Calculated properties

Within r2SCAN, TaPd2Zn [Fmmm] is found to have a DOS within ~0.4 eV of E_F of 0.735 states/eV per atom and a maximum zone-centre phonon frequency ω_max of the modelled cell of 215.4 1/cm.
Within optB86b-vdW, Sn4GaZnRh6 [P6/mmm, hexagonal] (cell parameters taken from Co6ZnGaSn4) is found to have a DOS within ~0.4 eV of E_F of 0.572 states/eV per atom.